Crystal, Symmetry, Method, Remark, Result
LiNi3O4 (lithium nickel oxide), C2/m, Boltzmann equation in r2SCAN+U, without scattering by spins, ratio of the best direction's lattice thermal conductivity to the worst's at 300 K by the Boltzmann equation in r2SCAN+U 1.29; lattice thermal conductivity in its worst direction at 300 K by the Boltzmann equation in r2SCAN+U 9.32 W/(m K); mean lattice thermal conductivity in r2SCAN+U at 300 K 10.8 W/(m K)
MnZrO3 (manganese zirconium oxide), R3c, Boltzmann equation in r2SCAN+U, without scattering by spins, ratio of the best direction's lattice thermal conductivity to the worst's at 300 K by the Boltzmann equation in r2SCAN+U 1.10; lattice thermal conductivity in its worst direction at 300 K by the Boltzmann equation in r2SCAN+U 6.93 W/(m K); mean lattice thermal conductivity in r2SCAN+U at 300 K 7.17 W/(m K)
Mg30NbVO32 (magnesium niobium vanadium oxide), P4/mmm, Boltzmann equation in r2SCAN+U, without scattering by spins, ratio of the best direction's lattice thermal conductivity to the worst's at 300 K by the Boltzmann equation in r2SCAN+U 1.00; lattice thermal conductivity in r2SCAN+U at 300 K in the worst direction 22 W/(m K); mean lattice thermal conductivity at 300 K by the Boltzmann equation in r2SCAN+U 22.01 W/(m K)
MgCrV(PO4)2(OH)2, P-1, Boltzmann equation in r2SCAN+U, without scattering by spins, ratio of the best direction's lattice thermal conductivity to the worst's at 300 K by the Boltzmann equation in r2SCAN+U 1.61; lattice thermal conductivity in its worst direction at 300 K by the Boltzmann equation in r2SCAN+U 8.32 W/(m K); mean lattice thermal conductivity at 300 K by the Boltzmann equation in r2SCAN+U 11.23 W/(m K); mean lattice thermal conductivity in r2SCAN+U at 300 K in grains of 50 nm 6.3 W/(m K)
InMoO4 (indium molybdenum oxide), Cmmm, Boltzmann equation in r2SCAN+U, without scattering by spins, ratio of the best direction's lattice thermal conductivity to the worst's at 300 K by the Boltzmann equation in r2SCAN+U 2.87; lattice thermal conductivity in its worst direction at 300 K by the Boltzmann equation in r2SCAN+U 9.74 W/(m K); mean lattice thermal conductivity at 300 K by the Boltzmann equation in r2SCAN+U 17.31 W/(m K)
NiMnSc2O6 (nickel manganese scandium oxide), P21/c, Boltzmann equation in r2SCAN+U, without scattering by spins, ratio of the best direction's lattice thermal conductivity to the worst's at 300 K by the Boltzmann equation in r2SCAN+U 1.17; lattice thermal conductivity in its worst direction at 300 K by the Boltzmann equation in r2SCAN+U 4.52 W/(m K); mean lattice thermal conductivity at 300 K by the Boltzmann equation in r2SCAN+U 5.00 W/(m K); mean lattice thermal conductivity in r2SCAN+U at 300 K in grains of 50 nm 3.4 W/(m K)
CuWO3F2, P21/m, Boltzmann equation in r2SCAN+U, without scattering by spins, ratio of the best direction's lattice thermal conductivity to the worst's at 300 K by the Boltzmann equation in r2SCAN+U 1.99; lattice thermal conductivity in its worst direction at 300 K by the Boltzmann equation in r2SCAN+U 2.23 W/(m K); mean lattice thermal conductivity in r2SCAN+U at 300 K 3.14 W/(m K)
CaCoTi(PO4)3, R3c, Boltzmann equation in r2SCAN+U, without scattering by spins, ratio of the best direction's lattice thermal conductivity to the worst's at 300 K by the Boltzmann equation in r2SCAN+U 1.02; lattice thermal conductivity in its worst direction at 300 K by the Boltzmann equation in r2SCAN+U 1.83 W/(m K); mean lattice thermal conductivity in r2SCAN+U at 300 K 1.86 W/(m K)
CsNiAsO4, R-3, Boltzmann equation in r2SCAN+U, without scattering by spins, ratio of the best direction's lattice thermal conductivity to the worst's at 300 K by the Boltzmann equation in r2SCAN+U 3.26; lattice thermal conductivity in its worst direction at 300 K by the Boltzmann equation in r2SCAN+U 1.42 W/(m K); mean lattice thermal conductivity in r2SCAN+U at 300 K 3.55 W/(m K)
K2Cu3Ge5O14, P-1, Boltzmann equation in r2SCAN+U, without scattering by spins, ratio of the best direction's lattice thermal conductivity to the worst's at 300 K by the Boltzmann equation in r2SCAN+U 2.46; lattice thermal conductivity in its worst direction at 300 K by the Boltzmann equation in r2SCAN+U 1.27 W/(m K); mean lattice thermal conductivity in r2SCAN+U at 300 K 2.26 W/(m K)
Ni5O8 (nickel oxide), R-3m, Boltzmann equation in r2SCAN+U, without scattering by spins, ratio of the best direction's lattice thermal conductivity to the worst's at 300 K by the Boltzmann equation in r2SCAN+U 3.10; lattice thermal conductivity in its worst direction at 300 K by the Boltzmann equation in r2SCAN+U 12.61 W/(m K); mean lattice thermal conductivity in r2SCAN+U at 300 K 30.25 W/(m K)
Fe2Ga2Sb2O9, Pbam, Boltzmann equation in r2SCAN+U, without scattering by spins, ratio of the best direction's lattice thermal conductivity to the worst's at 300 K by the Boltzmann equation in r2SCAN+U 1.27; lattice thermal conductivity in its worst direction at 300 K by the Boltzmann equation in r2SCAN+U 3.61 W/(m K); mean lattice thermal conductivity at 300 K by the Boltzmann equation in r2SCAN+U 4.00 W/(m K)